one Sn atom on substrate-free monolayer 1H-WSe2 with an isolated O_Se point defect in the top Se sublayer, adsorbed from below by r2SCAN+rVV10 -> Bader charge on the Sn atom 0.19 e, Hirshfeld magnetic moment of Sn 1.47 μB, M_tot 2 μB, minimum Sn–Se distance 2.67 angstrom
aqueous cleavage of the Ge-O bond of GeH2(GeH3)-OH (a cluster model of germanium) by F⁻, 1 M etchant, 3 more waters treated explicitly, associative channel by LC-ωPBE-D3(BJ)/SMD//B3LYP-D4 (remark: this method missed its lab check) -> Gibbs energy change ΔG for forming the prereaction complex from the separated reactants at 25 °C 31.2 kJ/mol, Gibbs free energy of the intermediate (adduct) relative to the separated reactants at 25 °C 53.1 kJ/mol, ΔG of the product complex vs. separated reactants (25 °C) 39.1 kJ/mol
4H-SiC, defect pair of P substituting for Si and F substituting for C, 4H polytype, charge +1, spin 1/2, on the hexagonal site of Si and the quasi-cubic site of C, about C1 symmetry, nucleus: P with 3 C at 1.84 to 1.87 Å, part of the defect, 3.23 Å from the atom with the most spin by PBEsol on HSE06 geometries (remark: the isotropic part lacks core polarization; in a test radical the isotropic part was over 25% off the all-electron value) -> isotropic ³¹P hyperfine coupling constant 649 MHz, axial hyperfine parameter b of phosphorus-31 (with A∥ = a + 2b) 32.7 MHz
monoclinic HfO2 in P21/c, interstitial W, charge +3, spin 1/2, about C1 symmetry, nucleus: Hf with 7 O at 2.07 to 2.21 Å, 2.85 Å from the atom with the most spin by PBEsol on HSE06 geometries -> local spin population from Voronoi analysis 0.093 electrons
Ca–Cd pair (neutral atoms, isolated), lowest-energy state found, with respect to the isolated atoms by scalar-relativistic Hartree-Fock (remark: not checked against measurements) -> interaction energy at a separation of 0.25 Å 9958.8 eV, interaction energy at a separation of 0.3 Å 6620.4 eV, interaction energy at a separation of 0.35 Å 4458.3 eV, interaction energy at a separation of 0.4 Å 3129.9 eV, interaction energy at a separation of 0.45 Å 2269.1 eV, interaction energy at a separation of 0.5 Å 1688.5 eV
Sn on In's site near the interface of amorphous Al2O3 on amorphous In3GaZn2O8, 6.6 Å into the amorphous In3GaZn2O8 from interface 1 by r2SCAN (remark: one site in one model; shallow levels aren't counted) -> stable charge q between the valence and conduction band edges of a-In3GaZn2O8 1 e
wurtzite Al0.67Sc0.33N with 16.7% La on the cation sublattice, (0001) film, +1% epitaxial strain, one Al24Sc16La8N48 SQS supercell by r2SCAN (remark: not checked against measurements) -> basal-plane static dielectric constant at fixed strain 13.48, static dielectric constant parallel to c at constant strain, ε∥^S 17.33
W–Hg pair (neutral atoms, isolated), head-on impact, CM-frame energies, lowest electronic state obtained by scalar-relativistic ωB97M-V (remark: not checked against measurements; lacks spin-orbit coupling, which matters here) -> distance of closest approach at 1 eV 2.306 angstrom, distance of closest approach at 3 eV 2.114 angstrom, distance of closest approach at 10 eV 1.839 angstrom, distance of closest approach at 30 eV 1.566 angstrom, distance of closest approach at 100 eV 1.267 angstrom
amorphous In-Ga-Zn oxide (In:Ga:Zn = 1:3:2), Ga atom (bonded to 4 O; to 5 O without the defect; 2.33 Å from the defect) at an O vacancy holding one H (charge +1; as H on metal; the missing O was bonded to 3 Ga and 1 Zn; nearest metals Ga at 1.8 Å, Ga at 2.2 Å, Ga at 2.3 Å, Zn at 2.3 Å and Ga at 2.9 Å) by r2SCAN (remark: such values missed their lab check; a learned potential made the glass) -> ⁷¹Ga C_Q 11.0 MHz, electric field gradient asymmetry parameter 0.88
GaN(000-1)-(2×2)-Ga_ad, clean surface, neutral C atom on N's site, in-plane supercell area 1.05 nm² by r2SCAN+rVV10 (remark: the polar slab has an unscreened field) -> Bader charge of the C atom (in the top atomic layer (a site that bears an adatom)) -1.52 e, Bader charge of the C atom (in the top atomic layer (a threefold site)) -1.32 e, Bader charge of the C atom (in the third atomic layer) -1.43 e, Bader charge of the C atom (in the fifth atomic layer) -1.49 e
gaseous O3, 10 Pa in N2 carrier gas at 100 Pa by unimolecular rate theory on r2SCAN-D4//PBE0-D3(BJ) (remark: the same calculation in ωB97M-V missed its lab check on main-group rates) -> decadic logarithm of the maximum total rate coefficient for single-step unimolecular decomposition in s⁻¹ at 100 °C -4.0, decadic logarithm of the maximum total rate coefficient for single-step unimolecular decomposition in s⁻¹ at 200 °C -1.4, decadic logarithm of the maximum total rate coefficient for single-step unimolecular decomposition in s⁻¹ at 300 °C 0.2, decadic logarithm of the maximum total rate coefficient for single-step unimolecular decomposition in s⁻¹ at 400 °C 1.4, T(k_tot,upper = 0.01 s⁻¹) for one-step unimolecular decomposition 175 °C
bare W(110), reaction Ru(EtCp)(dmpd) → Ru(dmpd)* + EtCp* (Ru(EtCp)(dmpd) = (2,4-dimethylpentadienyl)(ethylcyclopentadienyl)ruthenium), 1.13 nm² cell, gas at 10 Pa by transition-state theory on r2SCAN+rVV10 (remark: this method missed its lab check on sticking probabilities; a higher saddle may lie on the way; crowded by its periodic images; the adsorbed molecule has a nearly broken bond; the saddle may be that of another motion) -> log10 of the net rate per site in s⁻¹ at 150 °C, ignoring competing reactions 0.6, log10 of the net rate per site in s⁻¹ at 250 °C, ignoring competing reactions 3.2, log10 of the net rate per site in s⁻¹ at 350 °C, ignoring competing reactions 4.0, log10 of the net rate per site in s⁻¹ at 450 °C, ignoring competing reactions 4.0